AgCu4Zn8 (C2/m) was studied in HSE06, where its density of states within about 0.4 eV of the Fermi level equals 0.176 states/eV per atom. CaCuAsF (P4/nmm) was studied in LDA, where its density of states within about 0.4 eV of the Fermi level equals 0.397 states/eV per atom. Within r²SCAN+rVV10, neutral Sn_i in Ni7Sn8 (P2/m) (30 atoms/cell) is found to have a density of states within about 0.4 eV of the Fermi level of 0.347 states/eV per atom. Within r2SCAN, Ru_Al in Al (I4/mmm) (3.12% Ru-doped) is found to have a density of states within about 0.4 eV of the Fermi level of 0.354 states/eV per atom.